{"formula": "CoPt2Ni2 (11-20) surface", "sg": "R3m", "case": "thickness t = 7.9 Å", "xc": "r²SCAN", "work function φ [eV]": 4.66}
{"formula": "In2GaSe3", "sg": "C2/m", "case": "neutral In vacancy (next to 1 In and 3 Se), 36-atom cell", "xc": "r²SCAN+D3(BJ)", "net μ_spin per cell [μB]": 1, "largest local magnetic moment (spin contribution) [μB]": 0.421}
{"formula": "TiTaB3", "sg": "Cmcm", "case": "neutral Ta-on-Ti antisite, 50-atom cell, from the pure elements", "xc": "r²SCAN", "ΔEf [eV]": 0.82}
{"formula": "Au4In10Bi", "sg": "P-1", "case": "neutral vacant Au site (site 1 of 2), supercell of 30 atoms", "xc": "DFT-LDA", "average DOS within approximately ±0.4 eV of the Fermi level [states/eV per atom]": 0.396}
{"formula": "Hf2Ru6C", "sg": "Fm-3m", "case": "(111) surface, 18.3 Å film", "xc": "r²SCAN", "work function φ [eV]": 4.68}
{"formula": "TiS2I2", "sg": "P-1", "xc": "rVV10", "volume per atom [Å³ per atom]": 28.6}
{"formula": "CaMgTaN3", "sg": "P21/m", "case": "neutral vacant N site (next to 3 Ca and 3 Ta), vs. pure elements, 24 atoms/cell", "xc": "r²SCAN", "ΔEf [eV]": 4.03}
{"formula": "Sc3TiPd4", "sg": "Fmmm", "xc": "GGA-PBEsol", "a [Å]": 6.486, "b-axis lattice constant [Å]": 6.536, "cell length c [Å]": 12.79, "crystal density [g/cc]": 7.454, "mean distance to the closest neighbouring atom [Å]": 2.777, "average bond length from Pd to its 14 closest atoms [Å]": 2.989}
{"formula": "LaAgGa2Al", "sg": "I-4m2", "xc": "r²SCAN", "a [Å]": 4.302, "cell length c [Å]": 11.04}
{"formula": "BaPt2P", "sg": "I41/amd", "case": "S-on-P substitution, 1 out of 8", "xc": "GGA-PBEsol", "ΔE_sub [eV]": -0.19}
{"formula": "SrAg2Te2", "sg": "I4/mmm", "xc": "HSE", "calculated direct band gap [eV]": 1.268, "harmonic mean of the directional hole effective masses [m_0]": 0.413}
{"formula": "KCuSe (11-20) surface", "sg": "P63/mmc", "case": "thickness t = 4.1 Å", "xc": "HSE", "calculated direct band gap [eV]": 2.678}